* In4GaScP6 (space group Pmm2): r²SCAN theoretical bandgap energy 1.42 eV
* rhombohedral H1 Hf1 I1 Te1 (space group R3m, no. 160), under +4.5% shear between [1-100] and [0001]: LDA theoretical bandgap energy 1.31 eV
* rhombohedral B2 Ge1 Mn1 O6 (space group R-3, no. 148), non-spin-polarized: optB88-vdW theoretical bandgap energy 0.00 eV
* monoclinic Br1 Cl6 K1 (space group C2/m, no. 12), under +3% shear between [100] and [010]: revPBE0 (remark: doubtful: the step to a band edge, which was taken from another method's bands, may not hold here) theoretical bandgap energy 4.11 eV
* palmierite-type Ba3Nb2O8 (space group R-3m, no. 166), at 3 GPa: r²SCAN theoretical bandgap energy 5.36 eV
* orthorhombic Au1 Ba1 Ga1 (space group Pnma, no. 62): MS-PBEl theoretical bandgap energy 0.00 eV
* tetragonal N2 Pb1 Si1 (space group I-42d, no. 122), in the CaSiN2 lattice: HSE12 theoretical bandgap energy 1.17 eV
* Ca2AgBiS4 (space group P2/m), on the lattice of Ca2AgBiSe4: sX-LDA theoretical bandgap energy 1.71 eV
* tetragonal Au2 Pb1 Sb1 (space group P4/mmm, no. 123): LDA theoretical bandgap energy 0.00 eV
* monoclinic ordered RbTe0.75Se0.25 (space group Pm, no. 6), (001) biaxial strain, ε = -3%: GLLB-SC theoretical bandgap energy 1.73 eV
* triclinic C10H12O8 (space group P-1, no. 2): HSE06+D3 theoretical bandgap energy 4.62 eV
* rhombohedral ordered In0.25Ga0.75Ni (space group R-3m, no. 166), +3% strain applied along the [11-20] axis: PBEsol theoretical bandgap energy 0.00 eV
* rhombohedral Bi1 C3 Lu1 N6 (space group R3, no. 146), (0001) biaxial strain, ε = -1%: optB88-vdW theoretical bandgap energy 2.74 eV
* trigonal P2 Ra1 Zn2 (space group P-3m1, no. 164), in the RaCd2P2 lattice: HSE06 theoretical bandgap energy 0.92 eV
* tetragonal F6 In2 Mo1 Na1 (space group P4/mmm, no. 123), P4/mmm-ordered, unlike-pair fraction 33%: HSE06 theoretical bandgap energy 2.67 eV
* monoclinic F6 Mg1 V1 (space group C2/m, no. 12), biaxially strained by +2% in the (100) plane, cell otherwise fixed: HSE06 (remark: doubtful) theoretical bandgap energy 3.11 eV
* C2H6Se6 (space group P21/c), at 6 GPa: HSE06+D3(BJ) theoretical bandgap energy 0.00 eV
* hexagonal Fe1 O1 (space group P6_3mc, no. 186), in the CoO lattice: HSE06 (remark: doubtful) theoretical bandgap energy 0.47 eV
* triclinic C3H3N7S3 (space group P-1, no. 2): HSE12s theoretical bandgap energy 1.68 eV
* orthorhombic Co2 Hf3 Ir2 Si5 (space group Pmm2, no. 25): BEEF-vdW theoretical bandgap energy 0.00 eV
* hexagonal B6 Sc1 V2 (space group P6_3/mmc, no. 194): r²SCAN theoretical bandgap energy 0.00 eV
* AsTe (space group Fm-3m), -0.5% uniaxial strain along [001]: PBEsol theoretical bandgap energy 0.00 eV
* W2TiS5Te (space group Cm), +1% biaxial strain in the (001) plane, other dimensions held: HSE06+D3 theoretical bandgap energy 0.72 eV
* tetragonal Al1 Na1 Se4 Si1 (space group I-4, no. 82): DSH+SOC theoretical bandgap energy 4.40 eV
* trigonal Hg2 Mg2 Se1 Te3 (space group P3m1, no. 156): HSE06 theoretical bandgap energy 0.53 eV
* W2Ru (space group Cmcm): r²SCAN theoretical bandgap energy 0.00 eV
* Ta6NiPt (space group Pm-3): r²SCAN theoretical bandgap energy 0.00 eV
* orthorhombic Co1 Mn1 V6 (space group Cmmm, no. 65), biaxially strained by +1.5% in the (010) plane, cell otherwise fixed: r2SCAN+rVV10 theoretical bandgap energy 0.00 eV
* rhombohedral H12 Mg1 O9 Te1 (space group R3, no. 146): PBEsol theoretical bandgap energy 4.17 eV
* cubic Cl1 F1 H8 N2 (space group F-43m, no. 216), at 5 GPa: BEEF-vdW theoretical bandgap energy 6.07 eV
* chalcopyrite CuAlTe2, -2.25% strain applied along the [001] axis: B3LYP theoretical bandgap energy 2.52 eV [lab value: unstrained CuAlTe2 (chalcopyrite, I-42d): band gap = 2.06 eV (300 K)]
* trigonal Hg2 Mn6 S7 Se1 (space group P3m1, no. 156): HSE06 (remark: not the ground state) theoretical bandgap energy 1.29 eV